First-principles data

[vdW-DF-C09] ordered W0.6Mo0.4Si2 (C2/m, No. 12), under uniaxial strain of +0.5% in the [001] direction: electronic DOS in a window of about ±0.4 eV centered on the Fermi energy = 0.118 states/eV per atom
[r2SCAN+rVV10] Ta2Nb2VMoN6 (P-6, No. 174), under uniaxial strain of +3% in the [0001] direction (remark: doubtful): electronic DOS in a window of about ±0.4 eV centered on the Fermi energy = 0.352 states/eV per atom
[r2SCAN+rVV10] Al4HfZrC5 (R3m, No. 160): electronic DOS in a window of about ±0.4 eV centered on the Fermi energy = 0.146 states/eV per atom
[rSCAN] CrFePtNi (Pmm2, No. 25): electronic DOS in a window of about ±0.4 eV centered on the Fermi energy = 0.782 states/eV per atom, maximum atom-resolved spin moment = 3.125 μ_B
[DFT (PBE)] HfZr3Ti2N6 (Amm2, No. 38), biaxially strained by +3% in the (001) plane: electronic DOS in a window of about ±0.4 eV centered on the Fermi energy = 0.408 states/eV per atom, energy relative to the unstrained structure = 33.75 meV per atom, mean in-plane stress (negative in compression) = 15.02 GPa
[DFT (PBEsol)] TaSiCSn (P3m1, No. 156), at 20 GPa: electronic DOS in a window of about ±0.4 eV centered on the Fermi energy = 0.636 states/eV per atom
[revPBE] Cr2MoO9 (P4/mmm, No. 123) (remark: doubtful): electronic DOS in a window of about ±0.4 eV centered on the Fermi energy = 0.429 states/eV per atom, spin polarisation near the Fermi level = -25.76 %
[DFT-LDA] MgCo6Ge6 (P6/mmm, No. 191): electronic DOS in a window of about ±0.4 eV centered on the Fermi energy = 0.631 states/eV per atom
[r2SCAN meta-GGA] AlNb2Mo3Co7 (R3m, No. 160): electronic DOS in a window of about ±0.4 eV centered on the Fermi energy = 0.897 states/eV per atom, spin polarisation near the Fermi level = -19.91 %, maximum atom-resolved spin moment = 1.975 μ_B
[r2SCAN meta-GGA] Ru2IrCo (P3m1, No. 156), biaxially strained by +2% in the (0001) plane: electronic DOS in a window of about ±0.4 eV centered on the Fermi energy = 0.949 states/eV per atom, spin polarisation near the Fermi level = -15.05 %, maximum atom-resolved spin moment = 2.128 μ_B
[DFT (PBE)] MgMn4S6 (R-3, No. 148), biaxially strained by -2.4% in the (0001) plane: electronic DOS in a window of about ±0.4 eV centered on the Fermi energy = 0.575 states/eV per atom, spin polarisation near the Fermi level = -0.52 %, maximum atom-resolved spin moment = 3.021 μ_B
[DFT-LDA] HfZrTi2Ge4Si4 (C222, No. 21), under uniaxial strain of +0.75% in the [010] direction: electronic DOS in a window of about ±0.4 eV centered on the Fermi energy = 0.374 states/eV per atom